Calculated properties

Q: What does HISS give for a Si dangling bond (backed by two Si and one O) near the interface of HfSiO4 on Si(001) (0.7 Å into the Si from interface 1, the upper (001) face of Si against HfSiO4, total charge 0, reaction: Si• + HF → Si-F + H) (remark: one path at one site in one model; not checked against measurements)?
A: The reaction energy from separated reactants to separated products is -0.21 eV.

Q: What does LC-ωPBE give for trivalent Si center back-bonded to two N atoms and one O atom near the Si(001)/Si2N2O interface (3.5 Å into the amorphous Si2N2O from interface 1, total charge 0, reaction: Si• + HF → Si-F + H) (remark: one path at one site in one model; an end point may not be fully relaxed; not checked against measurements)?
A: The reaction energy from separated reactants to separated products is -0.75 eV.

Q: What does RPBE give for Si dangling bond back-bonded to two Si and one O near the HfO2/Si(001) interface (0.4 Å into the Si from interface 1, the upper (001) face of Si against HfO2, total charge 0, reaction: Si• + H2 → Si-H + H) (remark: one path at one site in one model; the same calculation in HSE06 missed its lab check)?
A: The reaction energy from separated reactants to separated products is 1.18 eV.

Q: What does HISS give for •Si≡(Ge,O,Si) dangling bond near the interface of the HfO2/SiO2/Si0.5Ge0.5(001) stack with the Si0.5Ge0.5 strained to Si (0.7 Å into the Si0.5Ge0.5 from interface 1, the upper (001) face of Si0.5Ge0.5 against SiO2, total charge 0, reaction: Si• + HF → Si-F + H) (remark: one path at one site in one model; an end point may not be fully relaxed; not checked against measurements)?
A: The reaction energy from separated reactants to separated products is -0.16 eV.

Q: What does r²SCAN+rVV10 give for a threefold-coordinated Ga atom with one dangling bond and three As neighbours, near the interface between Al2O3 and In0.5Ga0.5As(110) (0.8 Å into the In0.5Ga0.5As from interface 2, the lower (110) face of In0.5Ga0.5As against Al2O3, total charge 0, reaction: Ga• + HF → Ga-F + H) (remark: one path at one site in one model; not checked against measurements)?
A: The reaction energy from separated reactants to separated products is 0.49 eV.

Q: What does RPBE give for a Si dangling bond (backed by three Si, a centre of the Pb family) near the interface of SiO2 on pseudomorphic Si0.75Ge0.25(110) with the in-plane lattice constant of Si (0.9 Å into the Si0.75Ge0.25 from interface 1, total charge 0, reaction: Si• + HCl → Si-Cl + H) (remark: one path at one site in one model; not checked against measurements)?
A: The reaction energy from separated reactants to separated products is 1.33 eV.

Q: What does LC-ωPBE give for a Si dangling bond (backed by two Si and one Ge, a centre of the Pb family) near the interface of SiO2 on Si0.5Ge0.5(001) strained to Si (0.9 Å into the Si0.5Ge0.5 from interface 1, total charge 0, reaction: Si• + H2 → Si-H + H) (remark: one path at one site in one model; the same calculation in HSE06 missed its lab check)?
A: The reaction energy from separated reactants to separated products is 0.95 eV.

Q: What does r2SCAN give for •Si≡(Ge,O,Si) dangling bond near the interface of the HfO2/SiO2/Si0.75Ge0.25(001) stack with the Si0.75Ge0.25 strained to Si (0.6 Å into the Si0.75Ge0.25 from interface 1, the upper (001) face of Si0.75Ge0.25 against SiO2, total charge 0, reaction: Si• + HF → Si-F + H) (remark: one path at one site in one model; not checked against measurements)?
A: The reaction energy from separated reactants to separated products is -0.13 eV.